First-principles data

GaAl2BP4 (space group #25) was studied in r2SCAN, where its longest P–X distance (X = first-shell neighbor) equals 2.350 Å.
In5P2As2Sb (space group #8) (-0.8% uniaxial strain along [100]) was studied in r2SCAN, where its longest P–X distance (X = first-shell neighbor) equals 2.594 Å and its avg. transverse strain εT equals 0.191 %.
Al5P2As2Sb (space group #44) (at 6 GPa) was studied in r2SCAN, where its longest P–X distance (X = first-shell neighbor) equals 2.350 Å and its ΔV/V0 equals -6.573 %.
In4AlP4Sb (space group #44) (+1.5% uniaxial strain along [010]) was studied in HSE06, where its longest P–X distance (X = first-shell neighbor) equals 2.580 Å and its avg. transverse strain εT equals -0.415 %.
Within r2SCAN, Cd2SnPbGe2P2As2 (space group #1) (-0.8% biaxial strain in the (100) plane) is found to have a longest P–X distance (X = first-shell neighbor) of 2.707 Å and an ε⊥ (normal to the (100) plane) of 0.589 %.
Within r2SCAN, InAlPAs (space group #25) (+2% biaxial strain in the (001) plane) is found to have a longest P–X distance (X = first-shell neighbor) of 2.569 Å and an ε⊥ (normal to the (001) plane) of -2.131 %.
Within HSE06, KNa2P (space group #59) (+1.5% biaxial strain in the (001) plane) is found to have a longest P–X distance (X = first-shell neighbor) of 2.979 Å and an ε⊥ (normal to the (001) plane) of -1.848 %.
POFCl2 (space group #14) (at 6 GPa) was studied in r2SCAN+D3(BJ), where its longest P–X distance (X = first-shell neighbor) equals 1.528 Å and its ΔV/V0 equals -22.62 %.